## a-InGaZnO$_4$ (cooling rate 270 K/ps), metal atom (of those within 4 Å) whose 1s level changes most at an O vacancy (charge +2)
LAK on r2SCAN geometries results
remark: such values missed their lab check; a learned potential made the glass; most sites include a lasting rearrangement of the glass
mean absolute ⁶⁷Zn NQCC (C_Q) across 11 sites where that atom is Zn: 41.1 MHz
lowest absolute value of C_Q(⁶⁷Zn) across 11 Zn-occupied sites: 15.3 MHz
⁶⁷Zn C_Q magnitude (max of 11 Zn sites): 60.7 MHz
standard deviation (1σ) of the magnitude of the ⁶⁷Zn quadrupolar coupling constant C_Q over 11 Zn sites: 13.3 MHz
size of the quadrupole coupling C_Q of ⁶⁷Zn (mean over the 5 sites where it's bonded to 3 O): 52.1 MHz
size of the quadrupole coupling C_Q of ⁶⁷Zn (mean over the 6 sites where it's bonded to 4 O): 32.0 MHz

## amorphous In-Ga-Zn oxide (In:Ga:Zn = 2:1:2), nearest metal to an H on metal at an O vacancy holding one H (charge +1)
LAK on r2SCAN geometries results
remark: such values missed their lab check; a learned potential made the glass; some sites include a lasting rearrangement of the glass
mean absolute ⁶⁷Zn NQCC (C_Q) across 4 sites where that atom is Zn: 22.4 MHz
lowest absolute value of C_Q(⁶⁷Zn) across 4 Zn-occupied sites: 16.3 MHz
⁶⁷Zn C_Q magnitude (max of 4 Zn sites): 28.4 MHz
standard deviation (1σ) of the magnitude of the ⁶⁷Zn quadrupolar coupling constant C_Q over 4 Zn sites: 5.0 MHz